Computed values

compound	system	functional	remark	result
the gas-phase dissociative ionization e⁻ + WF2Cl2 → WF2Cl⁺ + Cl + 2 e⁻	-	ωB97M-V//ωB97X-D3(BJ)	not checked against measurements; a ground state's spin is unsure	thermochemical reaction threshold ΔE(0 K) 12.15 eV
gas-phase protonolysis TS for MoOCl4 + CH3OH → MoO(CH3O)Cl3 + HCl	singlet path	ωB97X-D3(BJ)	-	absolute value of the imaginary frequency 894 1/cm; net charge of the first reactant fragment from Hirshfeld population analysis -0.07 e
dissociative electron ionisation of an isolated TeH(SH) molecule into Te(SH)⁺, atomic hydrogen and 2 outgoing electrons	-	r2SCAN-D4//ωB97X-D3(BJ)	not checked against measurements; a ground state's spin is unsure	thermochemical reaction threshold ΔE(0 K) 10.95 eV
silicon (100)-(2×1) with a single chlorine on each dimer atom	etch step (*Si)SiCl3 + Cl(g) → *Si• + SiCl4(g) (Cl• breaking the last Si-Si back bond; once the site has reacted with 2 Cl2), 1.18 nm² cell	RPBE//r2SCAN+rVV10	not checked against measurements; includes the strain of a crowded layer; its electronic state is in doubt	energy to desorb the gaseous product -0.19 eV
fourth transition state in the aqueous cleavage of the Si-N bond of SiF3-N(SiH3)2 (a cluster model of silicon nitride) by F⁻ with NH4⁺	3 further explicit waters, etchant at 1 mol/L, its parts already together, associative path; at this point: 2 H transfers	ωB97M-V/SMD//B3LYP-D4	-	Si(central)–N(leaving) Wiberg index 0.38; partial charge on the central Si from IAO population analysis 1.96 e; partial charge on the leaving nitrogen from intrinsic atomic orbital analysis -1.09 e
formation of the PbH3⁺/H⁻ ion pair in electron collisions with free PbH4 molecules	-	r2SCAN-D4//ωB97X-D3(BJ)	not checked against measurements	thermochemical reaction threshold ΔE(0 K) 9.62 eV
gas-phase dissociative ionization e⁻ + SnMe3(iPr) → SnMe3 + iPr⁺ + 2 e⁻	-	r2SCAN-D4//ωB97X-D3(BJ)	not checked against measurements	thermochemical reaction threshold ΔE(0 K) 9.73 eV
clean Mo(110)	bis(acetylacetonato)dioxomolybdenum adsorbed on a full inhibitor layer of acetylacetone (enol) (bound by Hacac → C5H7O2* + ½ H2; 3.3 per nm²), 1.54 nm² cell	transition-state theory on r2SCAN+rVV10	not checked against measurements; with estimated vibrations	activation energy for molecular desorption from the Arrhenius equation at 250 °C 0.78 eV; log₁₀ of the Arrhenius prefactor for desorption of the intact molecule, in s⁻¹, at 250 °C 18.6; lg(k_des/s⁻¹), molecular desorption, T = 150 °C 9.3; lg(k_des/s⁻¹), molecular desorption, T = 250 °C 11.1; lg(k_des/s⁻¹), molecular desorption, T = 350 °C 12.3
rock salt magnesium oxide	(H(i)–H(i)) defect complex, in its lowest form at each charge	HSE06 hybrid DFT	the pair may not be bound; not checked against measurements	formation energy change ΔE_form at the VBM for defect charge -2 and a -1.5% hydrostatic change in cell volume 374 meV; formation energy change ΔE_form at the VBM for defect charge -2 and a +1.5% hydrostatic change in cell volume -368 meV; E_f(ε) − E_f(0) for charge state q = -2 with E_F at the VBM, biaxial strain ε = -2% in the (001) plane, most favorable orientation 312 meV; E_f(ε) − E_f(0) for charge state q = -2 with E_F at the VBM, biaxial strain ε = +2% in the (001) plane, most favorable orientation -910 meV; change in defect formation energy at -1% strain under uniaxial stress along [110] for charge state -2, most favorable orientation, Fermi level at the VBM 64 meV; change in defect formation energy at +1% strain under uniaxial stress along [110] for charge state -2, most favorable orientation, Fermi level at the VBM -292 meV
amorphous indium gallium zinc oxide with an atomic ratio of In:Ga:Zn = 1:4:1	O atom (bonded to 3 In; 2.82 Å from the defect) at an O vacancy holding two H (charge +2; as one H on metal and a hydroxyl; the missing O was bonded to 3 Ga; nearest metals Ga at 1.8 Å, Ga at 2.4 Å, Ga at 2.8 Å, Ga at 2.9 Å and Ga at 3.1 Å)	HSE06 on r2SCAN geometries	such values missed their lab check; a learned potential made the glass	oxygen-17 quadrupolar coupling C_Q 6.53 MHz
adlayer of SiF on the Si termination of C54-structured TiSi2(111)	1.36 nm² cell	optB88-vdW//rev-vdW-DF2	not checked against measurements; the surface itself rearranges; at best metastable in rev-vdW-DF2; lies above a mixture of thinner and denser layers in rev-vdW-DF2; may be far too high, as forms that rebuild the surface were set aside	adlayer energy of formation normalized per adsorbate, 4.4 adsorbates per nm², reference gases HF, SiH4 and H2 -1.35 eV
fluorinated (-111) surface of monoclinic HfO2 with 18.3 fluorine atoms per square nanometer	one impact of a neutral 25 eV Ar atom, incident along the normal, aimed at a point 0.1 Å from the highest atom, which is F, on a line that passes 0.08 Å from F 1.8 Å above the top and 0.69 Å from Hf at the top, slab at 0 K, depths below the host's highest atom, negative above it	r2SCAN molecular dynamics	the total energy wasn't well conserved; one trajectory, not a mean	E_kin,slab(t = 97.9 fs) 9.12 eV; E_kin,slab(t = 138.3 fs) 9.66 eV; E_kin,slab(t = 390.3 fs) 6.94 eV
P21/c monoclinic phase of HfO2 with Gd dopants at 6.25% of cation sites and charge-neutralizing O vacancies at 1.56% of sites	clamped to the polar phase's (001) plane at -2% biaxial strain, in its own lowest orientation, one quasi-random Hf30Gd2O63 cell	r2SCAN+rVV10	-	density (ρ) 10.254 g/cm³; ω_eff of the polar phonons 358 1/cm
amorphous indium-zinc oxide (1:1 In:Zn)	H atom (neighbours Zn at 1.75 Å (which has 3 O), Zn at 1.82 Å (4 O), Zn at 2.17 Å (4 O); nearest O at 2.74 and 2.79 Å) at an O vacancy holding one H (charge +1; as H on metal; the missing O was bonded to 1 In and 3 Zn; nearest metals Zn at 1.9 Å, Zn at 2.0 Å, Zn at 2.2 Å, In at 2.4 Å and Zn at 3.0 Å)	HSE06 on r2SCAN geometries	such values missed their lab check, which had only other elements; a learned potential made the glass; the sign means little, as η is near 1	C_Q (e²qQ/h) of ²H 0.027 MHz; EFG asymmetry parameter η 0.90
hydroxylated rutile SnO2(110), with 4.7 terminal OH and 4.7 bridging OH per nm², after adsorbing 6.2 HF per nm²	1.29 nm² cell	r2SCAN+rVV10	sensitive to the slab's thickness	mean QTAIM (Bader) atomic charge of added H bonded to 1 O 0.64 e; d_H-O (avg.), added H bound to 1 O 0.976 Å
the aqueous cleavage of the Zr-O bond of Zr(OH)3-OSi(OH)3 (a cluster model of a silicate of Zr) by HF2⁻	3 further explicit waters, etchant at 1 mol/L, a path on which the metal first binds the new group	r2SCAN-D4/SMD//B3LYP-D4	this method missed its lab check; includes the metal's uptake of water; the metal may hold too few waters; forms with a further bridge, which can be much lower, were left out	reactant-complex free energy at 25 °C, referenced to the free reactants -55.3 kJ mol⁻¹; Gibbs energy of activation Δ‡G for TS1 measured from the isolated reactants (formation of the Zr-F bond, 25 °C) -27.3 kJ mol⁻¹; ΔG for forming the first intermediate, with the bond unbroken and a new non-water ligand on the metal, from the separate reactants at 25 °C -90.8 kJ mol⁻¹; Gibbs free energy of TS2 (Zr–F bond formation) relative to the separated reactants at 25 °C -54.3 kJ mol⁻¹; G(INT2) − G(separated reactants) at 25 °C (bond intact, new non-aqua ligand on the metal) -113.1 kJ mol⁻¹; ΔG(separated reactants → TS3) at 25 °C with 2 H transfers in TS3 -80.5 kJ mol⁻¹
scission by HF(aq) with H3PO4(aq) of the Si–N bond in the Si(NH2)2F-NHSiH3 cluster model of SiN_x	3 further explicit waters, etchant at 1 mol/L, its parts already together, associative path	r2SCAN-D4/SMD//B3LYP-D4	this method missed its lab check	reactant-complex free energy at 25 °C, referenced to the free reactants -7.1 kJ mol⁻¹; Gibbs energy of activation Δ‡G for TS1 measured from the isolated reactants (formation of the Si-F bond, 25 °C) 5.7 kJ mol⁻¹; ΔG(INT1, adduct) at 25 °C relative to separated reactants -67.2 kJ mol⁻¹; free energy of intermediate 2 (an adduct) with respect to the isolated reactants at 25 °C -78.3 kJ mol⁻¹; TS3 free energy referenced to the free reactants (Si-O bond making, 25 °C) -49.1 kJ mol⁻¹; Gibbs energy ΔG at 25 °C of the third intermediate (an adduct) referenced to infinitely separated reactants -90.1 kJ mol⁻¹
HBr adsorbed on the bare (111) facet of Cu	coverage 1.14 per nm², intact	vdW-DF2	the same calculation in r2SCAN+rVV10 missed its lab check; at best metastable, as a reacted form is lower in r2SCAN+rVV10	adsorbate binding energy E_b (more negative = stronger binding) -0.20 eV
bare TiN(100)	ordered monolayer of the phosphonic acid C18H39O3P (R-PO(OH)2 → RPO3* + H2, R = octadecyl), 3.2 molecules per nm², 2 per cell	rev-vdW-DF2	not checked against measurements	energy change per molecule on reaction of the gas with the uncoated surface (negative if energy is released) -4.42 eV; reaction energy per unit area relative to the uncoated surface and gas-phase molecules (negative = favorable) -14.1 eV/nm²; work function Φ of the uncoated substrate 3.19 eV
H/Ge(110) (H-capped everywhere but the reacting site)	band of the umbrella of GeH3 bonded to Ge (one mode per cell) at the reacting site before the step GeH3* → GeH* + H2(g) (at two bonded surface atoms (Ge-GeH3 and Ge-H)), 1.4 nm² cell	rev-vdW-DF2	not checked against measurements	infrared intensity I_⊥ (per cell, field perpendicular to the surface plane) 86 km/mol
gaseous OsF	name: osmium monofluoride	binary-encounter-Bethe (BEB) theory on Hartree-Fock orbitals with an ωB97M-V threshold	not checked against measurements; its ionization threshold is unsure; Hartree-Fock's electronic state may differ from DFT's	total electron-impact ionization cross section at 70 eV 6.28 Å²; total electron-impact ionization cross section at 100 eV 6.23 Å²; total electron-impact ionization cross section at 200 eV 5.20 Å²; total electron-impact ionization cross section at 500 eV 3.22 Å²; total electron-impact ionization cross section at 1000 eV 2.00 Å²
polar orthorhombic (Pca21) ZrO2 with Ba on 6.25% of the cation sites and compensating vacancies on 3.12% of the O sites	(001) film at -2% biaxial strain, one quasi-random Zr30Ba2O62 cell	r2SCAN+rVV10	-	density (ρ) 6.177 g/cm³; ω_eff of the polar phonons 309 1/cm
an isolated pair of neutral Cu and Pd atoms	lowest electronic state found, classical scattering by the repulsive part of the potential, by centre-of-mass energy	scalar-relativistic LDA	not checked against measurements	σ_m at 100 eV 4.05 Å²; σ_m at 300 eV 2.57 Å²; σ_m at 1000 eV 1.42 Å²; σ_m at 3000 eV 0.778 Å²
CO2 adsorbed on Al-terminated RuAl(100)	-	rev-vdW-DF2	this method missed its lab check on binding energies	G_ads (harmonic), 10 Pa, 200 °C -0.46 eV; G_ads (harmonic), 10 Pa, 300 °C -0.20 eV; G_ads (harmonic), 10 Pa, 400 °C 0.05 eV
gas-phase dissociative electron attachment e⁻ + tBuNH2 → (CH3)2CNH2 + CH3⁻	parent molecule: tert-butylamine	CCSD(T)//ωB97X-D3(BJ)	not checked against measurements	thermochemical reaction threshold ΔE(0 K) 3.44 eV
tetragonal ZrO2 in P42/nmc with non-compensating O vacancies at 3.12% of the O sites	clamped to the polar phase's (111) plane at +2% biaxial strain, in its own lowest orientation, Zr32O62 cell	r2SCAN+rVV10	this method missed its lab check; functionals disagree widely	tr(ε^S)/3 (static, relative) 66.2; static ε_zz at fixed strain, z along the film normal and the fourfold axis at about 55° to z 31.9; smallest eigenvalue of the static ε_r tensor at zero strain change 18.0; intermediate principal static dielectric constant at constant strain 41.8; largest principal static relative permittivity ε^S 138.9
AlN(0001), with NH2 on three in four of the top Al atoms and NH3 on the rest	reaction N-H* + MoOCl4 → N-MoOCl3* + HCl, 1.00 nm² cell	r2SCAN+rVV10	not checked against measurements; other bonds change too; the adsorbed by-product has given its proton to another atom; the polar slab has an unscreened field	final-state energy with products adsorbed, relative to reactants at infinite separation -1.19 eV; ΔE_des (gaseous product) 0.51 eV
amorphous Si3N4 with 4.3 NH2 and 4.3 NH per nm²	reaction N-H* + Ru(EtCp)2 → N-Ru(EtCp)* + EtCpH (Ru(EtCp)2 = bis(ethylcyclopentadienyl)ruthenium) at a full inhibitor layer of butanal (bound by butanal → C4H8O*; 0.9 per nm²), 1.16 nm² cell, gas at 10 Pa	transition-state theory on HSE06-D3(BJ)//r2SCAN+rVV10	not checked against measurements; its edge-sharing tetrahedra may be unusually reactive; one patch of a glass that a learned potential made; the slab has a lower form; with estimated vibrations	Arrhenius E_a of the reaction from the adsorbed state at 250 °C 2.62 eV; decadic logarithm of the rate coefficient in s⁻¹ for reaction out of the adsorbed state at 250 °C -12.3; log10(k_−1/s⁻¹) for the reverse step at 250 °C 6.4; E_a for desorption of the gaseous product (Arrhenius, 250 °C) 0.89 eV; log10 of the desorption rate constant of the gaseous product in s⁻¹ at 250 °C 9.8; log10 of the reaction probability per surface collision at 250 °C -20.2
interstitially incorporated Cu in amorphous SnO2	charge +2, mean over cells' lowest sites	r2SCAN meta-GGA	this method missed its lab check; a learned potential made the glass	shortest Cu–X distance (X = any atom) 1.92 Å
NO adsorbed on bare Rh(111)	coverage 1.01 per nm², intact	r2SCAN+rVV10	-	Bader charge on the adsorbate (net, positive for electron loss) -0.51 e; change in work function on adsorption (ΔΦ) 0.23 eV; absolute Hirshfeld spin moment of the adsorbate 0.00 μB
polar orthorhombic (Pca21) Hf0.25Zr0.75O2 with uncompensated vacancies on 1.56% of the O sites	stress-free, one quasi-random Zr24Hf8O63 cell, uniform polarization reversal with the polar and spacer layers swapping roles	r2SCAN+rVV10	-	volume per cation at the transition state 33.72 Å^3; theoretical bandgap energy (at the transition state) 1.62 eV
amorphous indium-zinc oxide (2:1 In:Zn)	H atom (neighbours Zn at 1.72 Å (which has 4 O), In at 2.30 Å (6 O); nearest O at 2.40 and 2.52 Å) with the most spin in its sphere at interstitial H (charge 0; as H on metal; nearest metals Zn at 1.7 Å, In at 2.3 Å, Zn at 2.4 Å, Zn at 2.6 Å and In at 3.2 Å)	r2SCAN meta-GGA	a learned potential made the glass; the structure isn't a minimum in HSE06; this form is never the stable one in HSE06	atomic s spin population ρ_s in the PAW sphere 0.208 electrons